DFT results

La2Co2Si (space group R-3m), Al substituting for Co, 1 in 14 by PBEsol => density of states within about 0.4 eV of the Fermi energy 1.029 states/eV per atom
orthorhombic MgGeN2, Bi(Ge) center, 1-in-8 replacement by SCAN+rVV10 => total spin magnetic moment of the cell 1 μ_B, max. atomic spin moment ms 0.228 μ_B
Al2Si2O7, thin film exposing the (010) face, thickness t ≈ 12 Å (ordered-cell indices) by r2SCAN => calculated bandgap energy 5.43 eV
GeP, As(P) center in a sheet, 1-in-18 replacement by PBEsol => E_vac − E_CBM 4.50 eV
monoclinic ScLuCF2 (space group C2/m) by PBEsol => electron effective mass 0.55 mₑ
tetragonal Co5Ta4 (100) surface (space group I4/mmm), d_slab = 4.0 Å by PBEsol+SOC => WF 4.00 eV
rhombohedral SnMgSi2O6 (space group R3) by PBEsol+D3(BJ) (remark: doubtful) => electron effective mass 1.48 mₑ
tetragonal InPd3Mg4 (space group P4/mmm) by PET-OMat-S (machine-learned potential) (remark: doubtful: it relaxed to a cell whose proportions differ from the given one's by over 8%) => elastic stiffness c44 50.61 GPa, Poisson's ratio (Voigt–Reuss–Hill average) 0.343
Co5NiGa6 (space group Cmmm), (010) surface, 6.0 Å film by r2SCAN (remark: doubtful) => WF 4.75 eV
monoclinic Sn2Ge3S2Se3 (space group Cm), v(Sn)^0 center (next to 2 S and 4 Se), 50-atom cell, μi = μi(pure element) by HSE06 (remark: doubtful: it includes the strain energy of another functional's geometry) => energy of formation 0.04 eV
orthorhombic CdPb2Te3 (001) surface (space group Immm), d_slab = 19.9 Å by HISS => E_vac − E_CBM 4.17 eV
tetragonal Zn3TiZr2 (101) surface (space group P4/mmm), d_slab = 6.1 Å by PET-MAD-S 1.6 (machine-learned potential) => E_surf 2.07 J m-2
monoclinic ScY2LaO6 (010) surface (space group Cm), d_slab = 3.7 Å by vdW-DF-C09 => E_vac − E_CBM 1.25 eV
triclinic Se2S (space group P1), v(Se)^0 center (site 2 of 4), 36-atom supercell by HSE06+D3(BJ) => calculated largest Eg near the Fermi energy 2.067 eV, calculated energy gap between occupied and unoccupied states 2.067 eV
monoclinic Zr6C5O (space group C2/m) by TM => density of states within about 0.4 eV of the Fermi energy 0.224 states/eV per atom
trigonal BiSnAuPd (space group P3m1) by BLYP => density of states within about 0.2 eV of the Fermi energy 0.415 states/eV per atom, mean magnitude of the group velocity on the Fermi surface 9.166 10⁵ m/s
Mg4PdZn2 (space group R-3m), (0001) surface, 14.4 Å film by PBEsol => density of states within about 0.2 eV of the Fermi energy 0.391 states/eV per atom
trigonal Mn4NbZr (10-10) surface (space group P-3m1), d_slab = 12.5 Å by HSE06 => calculated bandgap energy 0.00 eV
tetragonal Ga5AgMg4 (110) surface (space group P4/mmm), d_slab = 8.4 Å by r²SCAN+SOC => density of states within about 0.2 eV of the Fermi energy 0.368 states/eV per atom
tetragonal Al2Co3Mn (space group P4/mmm), Ge(Al) center, 1-in-8 replacement by PET-OMat-S (machine-learned potential) => substitutional energy 0.70 eV
B20 RuGe (space group P2_13) by HSE06 => volume 14.1 A^3/atom
tetragonal VTiC (110) surface (space group I4_1md), d_slab = 8.5 Å by vdW-DF-cx => density of states within about 0.2 eV of the Fermi energy 0.835 states/eV per atom
orthorhombic Ni5Fe4 (010) surface (space group Immm), d_slab = 17.6 Å by MACE-MPA-0 (machine-learned potential) (remark: doubtful: a label or description may not fit the structure that was computed) => E_surf 2.94 J m-2
tetragonal CaRb2Cl2I2 (space group I4/mmm) by PBEsol => elastic-constant Debye temperature TD 151.8 K